orthorhombic-I ZrO2(011) surface
functional: r²SCAN
surface energy γ: 1.6 J/m^2
observed: ZrO2 (monoclinic, P21/c): mean surface energy 2.9 J/m² (surface enthalpy, hydrated surface, averaged over facets, calorimetry on nanoparticles)

silver tin antimonide (AgSn2Sb3) (Cc), (11-1) slab
functional: r2SCAN+rVV10
surface energy γ: 0.5 J/m^2

Ga2TeSe2(110) surface (I41md)
functional: r²SCAN
remark: may be polar
surface energy γ: 0.6 J/m^2

calcium magnesium zinc nitride (CaMg40Zn7N32) (Imm2), (010) slab
functional: r²SCAN
surface energy γ: 1.1 J/m^2

titanium tantalum nitride (TiTaN3) (Pnma), (102) slab
functional: r²SCAN
surface energy γ: 1.2 J/m^2

Sr7Cu16VSi8Se32 (P1), (1-11) surface
functional: r²SCAN
remark: may be polar
surface energy γ: 0.3 J/m^2

europium ruthenium hydride (Eu2RuH6) (Fm-3m), (331) slab
functional: r²SCAN
surface energy γ: 0.8 J/m^2

ordered Sr0.8Ca0.2O(310) surface (I4/m)
functional: r²SCAN
surface energy γ: 0.6 J/m^2